Simulation summary

crystal & space group & theory & result \\
\hline
YRuAl & P-6m2 & r2SCAN meta-GGA & electronic density of states near the Fermi level (within about 0.2 eV) 0.593 states/eV per atom; avg. Fermi velocity v$_F$ 5.059 10⁵ m/s; ħω_p (directional average) 4.946 eV; Drude ħω_p (ab-plane component) 5.663 eV; c-axis Drude plasma frequency 3.042 eV; direction-averaged resistivity scaling figure of merit (ρ$_{0λ}$) 11.49 10⁻¹⁶ Ω m² \\
Ti4RuCu3 & P4mm & GGA-PBEsol & electronic density of states near the Fermi level (within about 0.2 eV) 0.880 states/eV per atom; Hill shear modulus 56.11 GPa; E$_{Hill}$ 150.2 GPa; elastic tensor component C$_{11}$ 255.2 GPa; elastic tensor component C$_{12}$ 76.66 GPa; elastic tensor component C$_{13}$ 135.6 GPa \\